Relaxed structures from a DFT study of Bi on Ge's site next to C on Ge's site in Ge (Fd-3m); at the measured lattice

They can include metastable forms, forms that only their symmetry keeps from distorting, and reference structures, such as a clean host or a free molecule. Many lattices were held, and may come from another functional. Learned potentials proposed many of the starting structures, and made any amorphous part.

A supercell with the defect (1 Bi, 1 C and 214 Ge atoms, charge +1), relaxed in r2SCAN:
216
Lattice="-16.9712 0.0001 0 -0.0001 16.9732 0 0 0 -16.9735" pbc="T T T"
Ge -16.268 0.713 -16.269
Ge -10.606 0.708 -16.266
Ge -4.951 0.71 -16.263
Ge -13.433 3.533 -16.269
Ge -7.778 3.537 -16.263
Ge -16.262 6.339 -16.286
Ge -10.604 6.364 -16.264
Ge -4.945 6.37 -16.25
Ge -13.435 9.183 -16.267
Ge -2.121 9.195 -16.273
Ge -16.267 12.02 -16.284
Ge -10.602 12.018 -16.269
Ge -4.976 12.024 -16.286
Ge -13.433 14.854 -16.269
Ge -7.782 14.854 -16.269
Ge -2.132 14.852 -16.267
Ge -2.126 3.564 -16.236
Ge -7.75 9.189 -16.236
Ge -12.015 2.125 -14.853
Ge -0.71 2.126 -14.852
Ge -14.847 4.942 -14.854
Ge -0.725 7.734 -14.884
Ge -14.843 10.631 -14.859
Ge -9.189 10.606 -14.852
Ge -3.581 10.591 -14.884
Ge -12.011 13.444 -14.858
Ge -6.373 13.439 -14.854
Ge -0.685 13.444 -14.858
Ge -14.843 16.276 -14.858
Ge -9.19 16.272 -14.853
Ge -6.359 2.13 -14.847
Ge -9.184 4.956 -14.847
Ge -3.532 5.001 -14.799
Ge -12.017 7.777 -14.848
Ge -6.314 7.783 -14.799
Ge -3.538 16.27 -14.848
Ge -16.179 9.059 -13.523
Ge -2.256 12.108 -13.523
Ge -13.433 0.713 -13.433
Ge -7.782 0.716 -13.434
Ge -2.127 0.713 -13.435
Ge -16.263 3.529 -13.439
Ge -10.598 3.533 -13.434
Ge -4.946 3.545 -13.427
Ge -13.416 6.339 -13.439
Ge -7.769 6.369 -13.427
Ge -10.601 9.188 -13.435
Ge -13.418 12.02 -13.435
Ge -7.786 12.024 -13.438
Ge -16.267 14.869 -13.434
Ge -10.602 14.855 -13.433
Ge -4.976 14.871 -13.439
Ge -2.117 6.427 -13.347
Ge -4.887 9.199 -13.347
Ge -14.85 2.126 -12.02
Ge -9.179 2.136 -12.018
Ge -3.537 2.125 -12.017
Ge -12.01 4.939 -12.018
Ge -0.705 4.94 -12.026
Ge -6.33 4.985 -12.017
Ge -14.818 7.734 -12.005
Ge -9.189 7.778 -12.017
Ge -12.008 10.605 -12.02
Ge -6.374 10.611 -12.025
Ge -14.843 13.444 -12.045
Ge -9.189 13.437 -12.02
Ge -3.581 13.469 -12.005
Ge -12.015 16.272 -12.023
Ge -6.376 16.277 -12.018
Ge -0.71 16.279 -12.02
Bi -0.868 10.447 -11.862
Ge -3.386 7.928 -11.798
Ge -16.266 0.713 -10.603
Ge -10.599 0.715 -10.602
Ge -4.952 0.707 -10.605
Ge -2.129 3.539 -10.601
Ge -13.466 3.564 -10.604
Ge -7.76 3.555 -10.603
Ge -16.354 6.427 -10.614
Ge -10.607 6.363 -10.605
Ge -4.916 6.399 -10.579
Ge -13.429 9.195 -10.609
Ge -7.775 9.186 -10.601
Ge -4.887 11.932 -10.613
Ge -10.601 12.02 -10.603
Ge -7.75 14.821 -10.604
Ge -13.435 14.853 -10.598
Ge -2.12 14.858 -10.609
C -2.245 9.07 -10.484
Ge -16.179 12.108 -10.474
Ge -0.932 7.928 -9.343
Ge -3.387 10.383 -9.343
Ge -12.036 2.135 -9.196
Ge -6.367 2.119 -9.191
Ge -0.713 2.125 -9.193
Ge -9.195 4.948 -9.191
Ge -3.55 4.939 -9.18
Ge -14.902 5.001 -9.198
Ge -12.021 7.777 -9.192
Ge -6.376 7.766 -9.18
Ge -9.189 10.602 -9.193
Ge -12.017 13.434 -9.192
Ge -6.314 13.385 -9.198
Ge -14.853 16.271 -9.192
Ge -9.179 16.252 -9.196
Ge -3.538 16.266 -9.192
Ge -14.818 10.591 -9.149
Ge -0.725 13.469 -9.148
Ge -13.438 0.711 -7.778
Ge -7.78 0.699 -7.778
Ge -2.125 0.707 -7.777
Ge -16.275 3.545 -7.784
Ge -10.615 3.535 -7.778
Ge -4.961 3.524 -7.769
Ge -13.452 6.37 -7.784
Ge -7.79 6.354 -7.769
Ge -2.151 6.399 -7.814
Ge -16.354 9.199 -7.842
Ge -10.607 9.19 -7.777
Ge -4.916 9.164 -7.814
Ge -2.117 11.932 -7.842
Ge -13.416 12.025 -7.754
Ge -7.769 12.012 -7.784
Ge -10.604 14.849 -7.778
Ge -4.945 14.835 -7.784
Ge -16.262 14.871 -7.754
Ge -14.854 2.131 -6.37
Ge -9.196 2.119 -6.366
Ge -3.538 2.119 -6.363
Ge -6.371 4.944 -6.359
Ge -12.031 4.955 -6.37
Ge -0.713 4.984 -6.399
Ge -14.902 7.784 -6.415
Ge -9.195 7.777 -6.363
Ge -3.549 7.766 -6.353
Ge -12.01 10.604 -6.354
Ge -6.33 10.603 -6.399
Ge -0.705 10.611 -6.355
Ge -14.848 13.44 -6.356
Ge -9.184 13.433 -6.37
Ge -3.532 13.385 -6.415
Ge -12.019 16.268 -6.368
Ge -6.36 16.257 -6.37
Ge -0.712 16.277 -6.353
Ge -13.439 3.537 -4.951
Ge -2.126 3.555 -4.97
Ge -16.275 6.369 -4.96
Ge -13.466 9.189 -4.979
Ge -7.76 9.189 -4.97
Ge -2.129 9.187 -4.954
Ge -4.946 12.012 -4.96
Ge -7.778 14.848 -4.951
Ge -2.126 14.821 -4.979
Ge -16.268 0.716 -4.947
Ge -10.609 0.705 -4.949
Ge -4.951 0.699 -4.949
Ge -7.785 3.529 -4.944
Ge -10.615 6.363 -4.949
Ge -4.961 6.354 -4.939
Ge -16.263 12.024 -4.943
Ge -10.598 12.019 -4.947
Ge -13.433 14.854 -4.947
Ge -0.712 2.136 -3.55
Ge -9.179 10.604 -3.55
Ge -12.021 2.124 -3.538
Ge -6.363 2.119 -3.533
Ge -3.538 4.948 -3.534
Ge -14.854 4.956 -3.545
Ge -9.196 4.952 -3.533
Ge -12.036 7.782 -3.55
Ge -6.367 7.777 -3.534
Ge -0.713 7.778 -3.54
Ge -14.85 10.606 -3.54
Ge -3.537 10.602 -3.54
Ge -12.015 13.438 -3.539
Ge -6.359 13.433 -3.545
Ge -0.71 13.437 -3.54
Ge -14.849 16.273 -3.539
Ge -9.191 16.266 -3.538
Ge -3.533 16.252 -3.55
Ge -13.436 0.708 -2.122
Ge -7.78 0.705 -2.12
Ge -2.128 0.715 -2.129
Ge -16.268 3.532 -2.131
Ge -10.609 3.535 -2.12
Ge -4.951 3.535 -2.114
Ge -13.438 6.364 -2.125
Ge -7.78 6.364 -2.114
Ge -2.125 6.363 -2.122
Ge -16.266 9.188 -2.128
Ge -10.599 9.187 -2.129
Ge -4.952 9.19 -2.122
Ge -13.433 12.018 -2.127
Ge -7.782 12.019 -2.131
Ge -2.127 12.02 -2.128
Ge -4.951 14.849 -2.125
Ge -16.268 14.855 -2.127
Ge -10.607 14.851 -2.122
Ge -14.849 2.124 -0.714
Ge -9.19 2.124 -0.707
Ge -3.533 2.135 -0.693
Ge -0.712 4.939 -0.719
Ge -12.019 4.953 -0.709
Ge -6.36 4.955 -0.698
Ge -14.853 7.777 -0.712
Ge -9.179 7.782 -0.693
Ge -3.538 7.777 -0.707
Ge -12.015 10.608 -0.713
Ge -6.376 10.603 -0.719
Ge -0.71 10.605 -0.721
Ge -14.843 13.444 -0.717
Ge -9.19 13.438 -0.714
Ge -3.538 13.433 -0.712
Ge -12.017 16.27 -0.711
Ge -6.361 16.268 -0.709
Ge -0.707 16.272 -0.713
